Computed values

crystal & space group & system & functional & remark & result \\
\hline
AlN & - & Ru atom occupying an Al lattice site, charge state +1, free-carrier scattering neglected, defect concentration 1 × 10²⁰ cm⁻³, directionally averaged & r2SCAN + T-matrix and Boltzmann transport & this method missed its lab check on dopants that give free carriers; the defect's scattering is probably a little low & lattice thermal conductivity at 300 K with defect scattering from force-constant changes only 209 W/mK \\
4H-SiC & P6$_{3}$mc & P atom occupying a C lattice site, 4H phase, carbon k position, q = +1, 1×10²⁶ defects/m³, no scattering by free electrons or holes & HSE06 (partly with r2SCAN force constants) + T-matrix and Boltzmann transport & the same calculation in r2SCAN missed its lab check on dopants that give free carriers; the defect's scattering is probably a little low & κ$_{L}$ (⊥ c, 300 K) 323 W/mK; lattice contribution to the thermal conductivity in the c direction at 300 K 282 W/mK \\
beta-Ga2O3 & C2/m & Au on Ga's site, octahedral Ga site, charge +2, no free-carrier scattering, 1e20 defects/cm³, averaged over directions & HSE06 (partly with r2SCAN force constants) + T-matrix and Boltzmann transport & the same calculation in r2SCAN missed its lab check on dopants that give free carriers & lattice thermal conductivity κ$_{L}$ at 300 K in the mass-only approximation for defect scattering 13.6 W/mK \\
zinc-blende GaP & F-43m & C on Ga's site, charge +1, no free-carrier scattering, 1e20 defects/cm³ & HSE06 (partly with r2SCAN force constants) + T-matrix and Boltzmann transport & the same calculation in r2SCAN missed its lab check on dopants that give free carriers & lattice thermal conductivity κ$_{L}$ at 300 K in the mass-only approximation for defect scattering 75.9 W/mK \\
beta-Si3N4 & P63/m & La on Si's site, charge -1, La relaxed off the site, like an interstitial beside a vacancy, no free-carrier scattering, 1e20 defects/cm³, averaged over directions & PBEsol (partly with r2SCAN force constants) + T-matrix and Boltzmann transport & the same calculation in r2SCAN missed its lab check on dopants that give free carriers; the defect's scattering is probably a little low; this method makes the pure crystal's conductivity far too high & lattice thermal conductivity at 300 K with defect scattering from force-constant changes only 61.4 W/mK \\
α-Al$_{2}$O$_{3}$ & - & Sr atom occupying an Al lattice site, q = -1, Sr relaxed off-site, no electron–phonon scattering, defect density 1e20 cm⁻³ & r2SCAN + T-matrix and Boltzmann transport & this method missed its lab check on dopants that give free carriers; the defect's scattering is probably a little low & κ$_{L}$ (⊥ c, 300 K) 27.6 W/mK; lattice contribution to the thermal conductivity in the c direction at 300 K 28.1 W/mK \\
zinc-blende InP & F-43m & O on P's site, charge +1, no free-carrier scattering & HSE06 (partly with r2SCAN force constants) + T-matrix and Boltzmann transport & the same calculation in r2SCAN missed its lab check on dopants that give free carriers; the defect's scattering is probably a little low; the change in the bonds probably reaches beyond the atoms calculated & 300 K lattice thermal conductivity at a defect density of 1E17 cm-3 71.7 W/mK; phonon thermal conductivity at 300 K and a defect density of 1 × 10¹⁸ cm⁻³ 71.1 W/mK; k$_{L}$ (300 K, defect conc. 1e19 cm⁻³) 66.6 W/mK; lattice thermal conductivity at 300 K for a defect concentration of 1 × 10²⁰ cm⁻³ 45.7 W/mK; phonon thermal conductivity at 300 K and a defect density of 1 × 10²¹ cm⁻³ 21.0 W/mK \\